Simulation summary

Compound, Method, Remark, Result
Si-rich antiphase boundary on (0 0 1) with displacement vector 1/3[0 0 -1] in C11b MoSi2, DFT (PBEsol), not checked against measurements, γ_APB at μ_Si = μ_Si(elemental) 2.033 J/m²
Pt-rich antiphase boundary on (1 1 1) with displacement vector 1/2[1 0 0] in fluorite PtAl2, RPBE, not checked against measurements, γ_APB at μ_Al = μ_Al(elemental) 0.541 J/m²
fault with a rigid-body translation of about [0.57 -0.57 0.57] originating from a 1/2[1 -1 1] antiphase domain boundary on (1 2 1) in CsCl-structure ScAl, RPBE, not checked against measurements; it slid to another displacement vector as it relaxed, antiphase boundary energy 0.398 J/m²
the antiphase boundary on (0 0 1) with displacement vector 1/2[1 -1 0] in L12 Al3Lu, r2SCAN meta-GGA, not checked against measurements, antiphase boundary energy 0.432 J/m²
"a fault with a vector of about [0.32 -0.5 0.18], which began as the Al-rich antiphase boundary on (1 0 1) with displacement vector 1/2[1 -1 0] in L12 Al3Sc", r2SCAN meta-GGA, not checked against measurements; it slid to another displacement vector as it relaxed, γ_APB at μ_Al = μ_Al(elemental) 0.460 J/m²
antiphase boundary on (0 0 1) with displacement vector 1/2[1 0 0] in fluorite CoSi2, RPBE, not checked against measurements, antiphase boundary energy 0.609 J/m²
"Al-rich antiphase domain boundary on (1 0 0), displacement 1/2[1 -1 1], in CsCl-type RhAl", RPBE, not checked against measurements, γ_APB at μ_Al = μ_Al(elemental) 0.288 J/m²
Li-rich antiphase boundary on (1 0 1) with displacement vector 1/2[1 -1 0] in L12 Al3Li, DFT (PBEsol), not checked against measurements, γ_APB at μ_Al = μ_Al(elemental) 0.135 J/m²
(1 2 1)-plane anti-phase boundary produced by a 1/2[1 -1 1] translation in NiAl (structure type CsCl), DFT (PBEsol), not checked against measurements, antiphase boundary energy 0.806 J/m²
fault with a rigid-body translation of about [0.61 -0.59 0.55] originating from a 1/2[1 -1 1] antiphase domain boundary on (2 3 1) in CsCl-structure RuAl, DFT (PBEsol), not checked against measurements; it slid to another displacement vector as it relaxed, antiphase boundary energy 0.843 J/m²
"a fault with a vector of about [0.43 -0.36 0.5], which began as the Al-rich antiphase boundary on (2 1 0) with displacement vector 1/2[1 -1 1] in CsCl-type IrAl", r2SCAN meta-GGA, not checked against measurements; it slid to another displacement vector as it relaxed, γ_APB at μ_Al = μ_Al(elemental) 0.681 J/m²
"Os-rich antiphase domain boundary on (1 0 0), displacement 1/2[1 -1 1], in CsCl-type OsAl", RPBE, not checked against measurements, γ_APB at μ_Al = μ_Al(elemental) 1.677 J/m²